DFT results

formula	space group	case	theory	remark	result
non-crystalline In–Ga–Zn oxide with [In]:[Ga]:[Zn] = 2:1:1	-	O atom (bonded to 2 In and 2 Zn; to 2 In and 1 Zn without the defect; 2.66 Å from the defect) at an O vacancy with one H 3.4 Å away (charge -1; as H on metal; the missing O was bonded to 3 In and 1 Zn; the metals nearest to the vacant site are Ga at 1.6 Å, In at 1.7 Å, In at 2.4 Å, Zn at 3.0 Å and In at 3.6 Å)	LAK on r2SCAN geometries	such values missed their lab check; a learned potential made the glass; metals trap two of the electrons, and in HSE06 such forms are almost never as stable as charge +1	¹⁷O C_Q -2.86 MHz
entrance-channel complex of the gas-phase MoHCl4 + BH3 → MoH2Cl3 + BH2Cl exchange reaction	-	doublet state	r2SCAN-D4//ωB97X-D3(BJ) (ωB97X-V for some structures)	not checked against measurements	298 K enthalpy referenced to the isolated reactants -94.3 kJ/mol
HfZrO4	Pc, #7	magnesium on the hafnium site complexed with a hydrogen interstitial defect (Mg_Hf–H_i), spin-polarized, total moment 1 μB at charge state -2 and 0 μB at charge state -3	HSE06 + one-dimensional multiphonon theory	one charge is never the lowest (negative U); the pair isn't bound at some charges; one vibration describes it poorly; from an extrapolated curve; such values missed their lab check badly, and real capture can be far faster	electron-capture cross section of the -2 charge state at 300 K, direct multiphonon process 8.1e-22 cm²; electron-capture cross section of the -2 charge state at 450 K, direct multiphonon process 4.9e-20 cm²; direct multiphonon rate coefficient for electron capture at T = 300 K into the defect with initial charge q = -2 7.1e-15 cm³/s; apparent activation energy for thermally activated electron capture, from σn(T) near 300 K, capture at charge -2 0.30 eV
amorphous In-Ga-O with In:Ga = 1:5	-	Ga atom (neighbours O at 1.85, 1.85 and 1.87 Å; H at 1.54 Å; nearest metal Ga at 3.04 Å; 1.54 Å from the defect) at an O vacancy holding one H (charge -1; as H on metal; the missing O was bonded to 1 In and 2 Ga; nearest metals Ga at 1.6 Å, Ga at 2.0 Å, In at 2.2 Å, Ga at 3.3 Å and Ga at 3.3 Å)	r²SCAN	such values missed their lab check; a learned potential made the glass; metals trap two of the electrons, and in HSE06 such forms are almost never as stable as charge +1	nuclear quadrupole coupling constant C_Q of ⁷¹Ga -22.0 MHz; quadrupole asymmetry parameter η 0.41
am-Al2O3 with a surface OH concentration of 7.2 per nm²	-	C atom (in C12H31MoN4; bonded to 3 H and N; C-N 1.46 Å; one of 3 alike) of reacted Mo(NtBu)2(NMe2)2 (turned into C12H31MoN4 (with H from the slab, on O)), surface coverage 0.45 nm⁻²	HSE06 ΔSCF on r2SCAN+rVV10 geometries	its lab check passed, but had no case like this; one small patch, and a learned potential made the glass; the surface is metastable, as it has a lower form; other products may be lower	C 1s BE (vs. E_vac of the adsorbate-free surface, one-point calibration to experiment) 290.63 eV
amorphous SiO2 surface model (OH coverage = 4.1 nm⁻²)	-	band of the Hf-N stretch of N bonded to two C and Hf (mixed with the rock of CH3 bonded to C; the higher in wavenumber of 2 such; one mode per cell) at the reacting site before the step O-H* + O-Hf(NEtMe)3* → (O)2Hf(NEtMe)2* + HNEtMe (earlier: Hf(NEtMe)4 binds at O-H and loses NEtMe as HNEtMe), slab model with a cell area of 1.5 nm²	r2SCAN+rVV10	one small patch, and a learned potential made the glass	average length of the bonds undergoing the stretching vibration 2.008 angstrom; longitudinal Cartesian force constant between the bonded atoms 20.1 eV/Å²; contribution of the assigned motion to the band 32 %
amorphous In-Ga-Zn oxide (In:Ga:Zn = 2:1:3)	-	Ga atom (neighbours O at 1.79, 1.84, 1.88 and 1.88 Å; nearest metal Zn at 2.87 Å), defect-free, quenched sample 4	r²SCAN	not checked against measurements; a learned potential made the glass	ΔEB(Ga 1s, initial state) with respect to the pristine-film Ga average -0.02 eV
amorphous In-Ga-O with In:Ga = 3:1	-	In atom (bonded to 5 O; 3.43 Å from the defect) at two interstitial H from a split H2 (charge 0; as one H on metal and a hydroxyl; the metals nearest to either H are In at 1.9 Å, In at 2.4 Å, Ga at 2.4 Å, In at 2.5 Å and In at 2.9 Å)	LAK on r2SCAN geometries	such values missed their lab check, which had only other elements; a learned potential made the glass; the sign means little, as η is near 1	¹¹⁵In nuclear quadrupole coupling constant (C_Q) 126 MHz
amorphous In-Zn-O with In:Zn = 1:5	-	O atom (neighbours Zn at 1.86 Å (which has 2 O), Zn at 2.01 Å (4 O), Zn at 2.01 Å (4 O), In at 2.15 Å (5 O); 3.23 Å from the defect) at interstitial H (charge -1; as H on metal; nearest metals Zn at 1.7 Å, Zn at 1.7 Å, Zn at 1.9 Å, Zn at 3.1 Å and Zn at 3.2 Å)	LAK on r2SCAN geometries	such values missed their lab check; a learned potential made the glass; usually not the lowest form at this charge	¹⁷O C_Q -2.84 MHz; quadrupole asymmetry parameter η 0.43
non-crystalline In–Ga–Zn oxide with [In]:[Ga]:[Zn] = 3:1:1	-	Ga atom (neighbours O at 1.88, 1.96, 1.96 and 2.01 Å; H at 1.66 Å; nearest metal In at 2.95 Å; 1.66 Å from the defect) at an O vacancy with one H 2.8 Å away (charge -1; as H on metal; the missing O was bonded to 3 In and 1 Ga; the metals nearest to the vacant site are Ga at 1.4 Å, In at 2.0 Å, In at 2.5 Å, In at 3.6 Å and Ga at 3.9 Å)	r²SCAN	not checked against measurements; a learned potential made the glass; metals trap two of the electrons, and in HSE06 such forms are almost never as stable as charge +1; without the cell's charged background, about 0.2 eV higher per unit of positive charge; with the core hole its sign may differ	ΔEB(Ga 1s, initial state) with respect to the pristine-film Ga average 0.07 eV; initial-state Ga 1s core-level binding energy shift relative to the same atom in the defect-free structure -0.02 eV
reaction Al(CH3)3* → Al(CH3)2* + CH3* on Al-terminated γ-TiAl(110) precovered with 3.7 CH3CH(CH3)O per nm²	-	periodic surface cell of 1.37 square nanometres	harmonic transition-state theory on RPBE//rev-vdW-DF2	the layer rearranges into a higher form than its reference, and a lower one may exist; the search may have missed a lower arrangement of the layer; the barrier may be far too high, as the top wasn't joined to the reactant; no saddle, as the path falls straight to the products	log10 of the reverse rate constant in s⁻¹ at 300 °C, per site at unit coverages -0.9; log10 of the reactive sticking coefficient at 300 °C, neglecting site blocking by the layer -24.4
AlN(0001), with OH on three in four of the top Al atoms and H2O on the rest	-	N atom (bonded to 2 C and Hf) of intact adsorbed Hf(NMe2)4, coverage 1.00 per nm²	r2SCAN+rVV10	the slab has an unscreened polarization field; the surface is metastable, as it has a lower form; at best metastable, as a reacted form is lower	length of the shortest nitrogen–carbon bond 1.44 angstrom; longest N–C bond length 1.45 angstrom; nitrogen–hafnium bond length 2.06 angstrom; z coordinate relative to the highest non-hydrogen atom of the slab without adsorbate 4.5 angstrom
Si(100)-(2×1), with one H on each dimer atom	-	reaction Si-H* + Pt(acac)2 → Si-Pt(acac)* + Hacac (ligand exchange on a hydrogen-ended surface), 1.18 nm² cell	transition-state theory on HSE06-D3(BJ)//r2SCAN+rVV10	not checked against measurements; a higher saddle may lie on the way; crowded by its periodic images	log10 of the first-order rate constant in s⁻¹ for barrier crossing from the adsorbed state at 100 °C -3.2; log10 of the first-order rate constant in s⁻¹ for barrier crossing from the adsorbed state at 200 °C 0.2; log10 of the first-order rate constant in s⁻¹ for barrier crossing from the adsorbed state at 300 °C 2.4; log10 of the first-order rate constant in s⁻¹ for barrier crossing from the adsorbed state at 400 °C 3.9
alpha-quartz GeO2	-	silicon on the germanium site (SiGe), charge 0, C2 symmetry, local vibrational mode: the 3rd highest of 10	r²SCAN	may lie within the host's longitudinal optical band	fraction of the mode's kinetic energy on an O atom 1.62 Å from the defect's Si (larger fraction of 2 such atoms) 0.30; fraction of the mode's kinetic energy on one O atom 1.63 Å from the defect Si atom 0.24; fraction of the mode's kinetic energy localized on the defect's Si atom 0.20; fraction of the mode's kinetic energy on an O atom 1.62 Å from the defect's Si (smaller fraction of 2 such atoms) 0.08
aqueous cleavage of the Si-B bond of Si(OH)3-BH3⁻ (a cluster model of boron-doped silicon) by F⁻	-	dissociative mechanism, 3 additional explicit waters, etchant concentration 1 mol/L	r2SCAN-D4/SMD//B3LYP-D4	this method missed its lab check; continuum solvation is poor at so high a charge	product-complex free energy at 25 °C, referenced to the free reactants -80.6 kJ/mol
reactant complex of the gas-phase addition Mo((CH3)3CN)2(N(CH3)2)2 + CH3OH → Mo((CH3)3CNH)((CH3)3CN)(N(CH3)2)2(CH3O)	-	multiplicity = 1	ωB97M-V//ωB97X-D3(BJ)	not checked against measurements	298 K enthalpy referenced to the isolated reactants -28.8 kJ/mol